ordered SrTe₀.₂₅S₀.₇₅ (R-3m) by r²SCAN+rVV10 -> mean Bader basin volume (Sr) 19.3 Å³, mean Bader basin volume (Te) 47.8 Å³, mean Bader basin volume (S) 36.8 Å³
NASICON-type silver titanium phosphate by r²SCAN -> mean Bader basin volume (Ag) 21.4 Å³, mean Bader basin volume (Ti) 6.7 Å³, mean Bader basin volume (P) 2.8 Å³, mean Bader basin volume (O) 15.4 Å³
Mg₅PdCu₄ (P4/mmm) by r²SCAN -> mean Bader basin volume (Mg) 5.8 Å³, mean Bader basin volume (Pd) 26.6 Å³, mean Bader basin volume (Cu) 24.4 Å³
Mg4AuGa (R-3m) by r²SCAN -> mean Bader basin volume (Mg) 8.1 Å³, mean Bader basin volume (Au) 50.3 Å³, mean Bader basin volume (Ga) 49.3 Å³
Rb₂BaZn₂S₄ (C2/m) by r²SCAN+rVV10 -> mean Bader basin volume (Rb) 28.5 Å³, mean Bader basin volume (Ba) 26.3 Å³, mean Bader basin volume (Zn) 13.6 Å³, mean Bader basin volume (S) 33.7 Å³
MgHfIrAl (F-43m) by r²SCAN -> mean Bader basin volume (Mg) 5.4 Å³, mean Bader basin volume (Hf) 14.6 Å³, mean Bader basin volume (Ir) 34.7 Å³, mean Bader basin volume (Al) 10.5 Å³
Ti₃Pd₄Zn₂ (C2/m) by r²SCAN -> mean Bader basin volume (Ti) 10.0 Å³, mean Bader basin volume (Pd) 19.2 Å³, mean Bader basin volume (Zn) 14.5 Å³
Pt₄Ag (I4/mmm) by r²SCAN -> mean Bader basin volume (Pt) 15.9 Å³, mean Bader basin volume (Ag) 14.7 Å³
UV₂O₆ (P-31m) by r²SCAN+U -> mean Bader basin volume (U) 14.5 Å³, mean Bader basin volume (V) 7.5 Å³, mean Bader basin volume (O) 12.2 Å³
FeCo₃ (P4/mmm) by r²SCAN -> mean Bader basin volume (Fe) 11.2 Å³, mean Bader basin volume (Co) 11.1 Å³
Rb₃TeBr (Pnma) by r²SCAN+rVV10 -> mean Bader basin volume (Rb) 31.2 Å³, mean Bader basin volume (Te) 68.3 Å³, mean Bader basin volume (Br) 44.8 Å³
NiSn (P6₃/mmc) by r²SCAN -> mean Bader basin volume (Ni) 14.1 Å³, mean Bader basin volume (Sn) 19.9 Å³
LaAu4In3 (R-3m) by r²SCAN -> mean Bader basin volume (La) 22.0 Å³, mean Bader basin volume (Au) 25.4 Å³, mean Bader basin volume (In) 18.7 Å³
Zr₄MoAl₃ (P4/mmm) by r²SCAN -> mean Bader basin volume (Zr) 16.9 Å³, mean Bader basin volume (Mo) 23.4 Å³, mean Bader basin volume (Al) 20.7 Å³
Hf3V8Al (R3m) by r²SCAN -> mean Bader basin volume (Hf) 16.3 Å³, mean Bader basin volume (V) 15.9 Å³, mean Bader basin volume (Al) 18.9 Å³
AgMgIrF₆ (P-31c) by r²SCAN -> mean Bader basin volume (Ag) 20.4 Å³, mean Bader basin volume (Mg) 4.5 Å³, mean Bader basin volume (Ir) 14.5 Å³, mean Bader basin volume (F) 14.4 Å³
LiCe2NiS5 (Cmc21) by r²SCAN -> mean Bader basin volume (Li) 3.6 Å³, mean Bader basin volume (Ce) 18.8 Å³, mean Bader basin volume (Ni) 11.6 Å³, mean Bader basin volume (S) 25.1 Å³
Gd₂IrO₆ (P2₁2₁2₁) by r²SCAN -> mean Bader basin volume (Gd) 14.6 Å³, mean Bader basin volume (Ir) 10.6 Å³, mean Bader basin volume (O) 13.5 Å³
HfCoNiGa (F-43m) by r²SCAN -> mean Bader basin volume (Hf) 12.8 Å³, mean Bader basin volume (Co) 13.9 Å³, mean Bader basin volume (Ni) 14.3 Å³, mean Bader basin volume (Ga) 14.2 Å³
Sb₂C₄O₅F₁₂ (C2/c) by r²SCAN+rVV10 -> mean Bader basin volume (Sb) 8.7 Å³, mean Bader basin volume (C) 3.5 Å³, mean Bader basin volume (O) 14.2 Å³, mean Bader basin volume (F) 15.4 Å³
PdAg₈Au₃ (P2/m) by r²SCAN -> mean Bader basin volume (Pd) 17.2 Å³, mean Bader basin volume (Ag) 16.3 Å³, mean Bader basin volume (Au) 19.2 Å³
Sc₃IrGa₂ (P4/mmm) by r²SCAN -> mean Bader basin volume (Sc) 11.1 Å³, mean Bader basin volume (Ir) 26.1 Å³, mean Bader basin volume (Ga) 24.1 Å³
SmH2I (R-3m) by r²SCAN+rVV10 -> mean Bader basin volume (Sm) 17.2 Å³, mean Bader basin volume (H) 8.5 Å³, mean Bader basin volume (I) 40.4 Å³
Mn₇Ti(PO₄)₁₂ (P1) by r²SCAN+U -> mean Bader basin volume (Mn) 6.5 Å³, mean Bader basin volume (Ti) 6.8 Å³, mean Bader basin volume (P) 2.7 Å³, mean Bader basin volume (O) 14.5 Å³
LaNi4Sn2 (I4/mcm) by r²SCAN -> mean Bader basin volume (La) 22.0 Å³, mean Bader basin volume (Ni) 13.7 Å³, mean Bader basin volume (Sn) 20.1 Å³
VMoIr₂ (P4/mmm) by r²SCAN -> mean Bader basin volume (V) 9.1 Å³, mean Bader basin volume (Mo) 12.9 Å³, mean Bader basin volume (Ir) 17.4 Å³
TiPdCuGa (F-43m) by r²SCAN -> mean Bader basin volume (Ti) 9.9 Å³, mean Bader basin volume (Pd) 18.8 Å³, mean Bader basin volume (Cu) 13.8 Å³, mean Bader basin volume (Ga) 14.0 Å³
Na2TiO3 (C2/c) by r²SCAN -> mean Bader basin volume (Na) 8.5 Å³, mean Bader basin volume (Ti) 7.8 Å³, mean Bader basin volume (O) 18.2 Å³
Ca₂CrRuO₆ (P2₁/c) by r²SCAN+U -> mean Bader basin volume (Ca) 11.1 Å³, mean Bader basin volume (Cr) 7.4 Å³, mean Bader basin volume (Ru) 9.7 Å³, mean Bader basin volume (O) 11.9 Å³
C4H8Br4STe (P-1) by r²SCAN+rVV10 -> mean Bader basin volume (C) 9.0 Å³, mean Bader basin volume (H) 6.8 Å³, mean Bader basin volume (Te) 20.3 Å³, mean Bader basin volume (S) 23.6 Å³, mean Bader basin volume (Br) 37.7 Å³
C₁₀H₁₀AgF₆N₄PS (P2₁2₁2) by r²SCAN+rVV10 -> mean Bader basin volume (Ag) 21.3 Å³, mean Bader basin volume (C) 8.9 Å³, mean Bader basin volume (P) 2.1 Å³, mean Bader basin volume (N) 14.1 Å³, mean Bader basin volume (H) 5.8 Å³, mean Bader basin volume (S) 26.1 Å³
HfTaNiSi₂ (C2/m) by r²SCAN -> mean Bader basin volume (Hf) 12.9 Å³, mean Bader basin volume (Ta) 15.6 Å³, mean Bader basin volume (Ni) 13.5 Å³, mean Bader basin volume (Si) 15.6 Å³